crystal, theory, remark, thermochemical threshold Eth(0 K) [eV]
the gas-phase dissociative ionization e⁻ + SnMeBr → SnMe⁺ + Br + 2 e⁻, ωB97M-V//ωB97X-D3(BJ), not checked against measurements, 10.09